Calculated properties

substitutional chlorine impurity (Cl_O) in amorphous In-Ga-Zn-O of composition In:Ga:Zn = 1:1:4 by HISS (remark: a learned potential made the glass; not checked against measurements; the sites that gave a value needn't be typical) -> RMS deviation of the O vacancy filling reaction energy from its site average (source ½Cl2, q = 0 unfilled and +1 filled, electron chemical potential at the CBM) 0.18 eV, RMS deviation of the O vacancy filling reaction energy from its site average (source ½Cl2, q = +2 unfilled and +1 filled, electron chemical potential at the CBM) 0.23 eV
one Cl atom replacing one O atom in a-InGaZnO4 at a reduced density of 5.24 g/cm³ by HSE06 (relaxed in HSE06) (remark: a learned potential made the glass; not checked against measurements) -> RMS deviation of the O vacancy filling reaction energy from its site average (source ½Cl2, q = 0 unfilled and +1 filled, electron chemical potential at the CBM) 0.49 eV, RMS deviation of the O vacancy filling reaction energy from its site average (source ½Cl2, q = +2 unfilled and +1 filled, electron chemical potential at the CBM) 0.52 eV